Q: What does DFT-PBEsol give for intermetallic MgSc3Pd2 (P4/mmm, no. 123)?
A: The lowest q = 0 optical phonon frequency ν_opt (minus sign if imaginary) is 81.91 cm-1.

Q: What does MS-PBEl give for discandium carbide (P-3m1, no. 164) (-1% biaxial strain in the (0001) plane)?
A: The average volume per atom is 18 Å³/atom.

Task: estimate the DFT-HSE06 result for ZnInGaTe4 (zinc indium gallium telluride) (I-4, no. 82) (remark: without LO-TO splitting).
Answer: ω_max(Γ) 221 cm-1

Q: What does DFT-r2SCAN give for ordered Cs0.5Rb0.5LiSnS2 (Cm, no. 8)?
A: The hole effective mass (harmonic mean over directions) is 1.398 m₀, the isotropic shear modulus μ (Hill approximation) is 8.44 GPa, the aggregate Young's modulus Y (VRH) is 21.55 GPa, the Hill-averaged Poisson ratio is 0.278 and the longitudinal acoustic velocity (polycrystalline average) is 2.801 km s⁻¹.

Q: What does DFT-HSE06 give for Ga2SiTe (I-42d, no. 122) (-1% uniaxial strain along [001])?
A: The calculated energy gap is 1.4 eV.

Task: estimate the DFT (LDA) result for α-lithium boron nitride (at 5 GPa) (remark: without LO-TO splitting).
Answer: ω_max(Γ) 1772 cm-1

Task: estimate the mBEEF result for CaWS4 (calcium tungsten sulfide) (I4_1/a, no. 88).
Answer: average volume per atom 25 Å³/atom

Q: What does MACE-MPA-0 (machine-learned potential) give for Sr2CsSbO (P4/mmm, no. 123)?
A: The average volume per atom is 30 Å³/atom.

Q: What does SCAN give for V6CoPd (Pm-3)?
A: The density of electronic states g(E) within roughly 0.2 eV on either side of the Fermi level is 1.258 states/eV per atom.

Task: estimate the HISS result for RuO2 (P42/mnm).
Answer: calculated energy gap 0.0 eV
As measured, it has a band gap of 0 eV (rutile, metallic, no gap).

Task: estimate the MACE-MPA-0 (machine-learned potential) result for calcium titanate-type magnesium aluminate.
Answer: formation energy per atom -3.0 eV atom⁻¹
In experiments on MgAl2O4 (spinel, Fd-3m), the formation enthalpy is -2300.3 kJ/mol, or -3.4059 eV/atom (298 K, assessed for consistency with phase equilibria).

Task: estimate the rigid-ion Morse (force field) result for LiScSn2O6 (lithium scandium tin oxide) (R3, no. 146).
Answer: lowest q = 0 optical phonon frequency ν_opt (minus sign if imaginary) 161.9 cm-1

Task: estimate the DFT-PBEsol result for Al2In3SbTe6 (C2/m, no. 12).
Answer: density of electronic states g(E) within roughly 0.4 eV on either side of the Fermi level 0.307 states/eV per atom, largest normal-mode wavenumber at the simulation cell's Brillouin-zone center 225.6 cm-1 and InSbTe2–InAlTe2 mixing energy (R-3m endmembers as reference) 9.831 meV atom⁻¹

Q: What does AM05 give for VCu2LiS3Se (Cm, no. 8)?
A: The Cu3VS3Se–Li3VS3Se mixing energy (R3m endmembers as reference) is -6.208 meV atom⁻¹.

Q: What does DFT-r2SCAN give for MoLuO4I (C2/m, no. 12) (remark: without LO-TO splitting)?
A: The ω_max(Γ) is 949 cm-1.

Task: estimate the sX-LDA result for silver tricyanomethanide (Ima2, no. 46).
Answer: calculated smallest valence-to-conduction band gap at the same k-point 4.463 eV